Calculated properties

CsKZn<sub>2</sub>As<sub>2</sub>(11-20) surface (space group P-3m1), 10.5 Å film
functional: r2SCAN
VBM depth below vacuum: 3.63 eV